We ran HSE06 on Bi substituting for Sb in GaAl3Sb4 (space group I-42m) (1 in 20) (remark: doubtful: it includes the strain energy of another functional's geometry) and found that its substitution energy E_sub is 0.51 eV.